First-principles data

HSE06 run on La2In intermetallic (Pnma, #62), (010) slab, thickness t = 11.1 Å (remark: doubtful: it includes the strain energy of another functional's geometry) finished: surface energy = 0.82 J/m^2
r2SCAN run on lithium superoxide (Pbca, #61), (001) slab, thickness t = 3.7 Å finished: surface energy = 0.37 J/m^2
PET-OMat-S (machine-learned potential) run on Nb3WMo2 (Cm), (010) surface, 8.0 Å film finished: surface energy = 2.95 J/m^2
HSE06 run on NbWMo2 intermetallic (F-43m, #216), (110) slab, thickness t = 4.5 Å (remark: doubtful: it includes the strain energy of another functional's geometry) finished: surface energy = 3.11 J/m^2